{"formula": "monoclinic Pb6Te5", "sg": "C2/m", "case": "NM calculation", "xc": "r²SCAN+rVV10", "volume [Å³/atom]": 35}
{"formula": "trigonal HfRbSe2", "sg": "P-3m1", "xc": "r²SCAN+rVV10", "volume [Å³/atom]": 26}
{"formula": "hexagonal Sn3Hf5O", "sg": "P63/mcm", "xc": "r2SCAN meta-GGA", "volume [Å³/atom]": 19}
{"formula": "orthorhombic GaY3Li", "sg": "Cmcm", "xc": "r2SCAN meta-GGA", "volume [Å³/atom]": 26}
{"formula": "triclinic GaZn3LiS5", "sg": "P1", "xc": "r²SCAN+rVV10", "volume [Å³/atom]": 19}
{"formula": "Y3Bi2Te", "sg": "P-3m1", "xc": "r²SCAN+rVV10", "volume [Å³/atom]": 30}
{"formula": "Ca4Ge4O11", "sg": "P1", "xc": "r²SCAN+rVV10", "volume [Å³/atom]": 11}
{"formula": "cubic W4BaO12", "sg": "Im-3m", "xc": "r2SCAN meta-GGA", "volume [Å³/atom]": 14}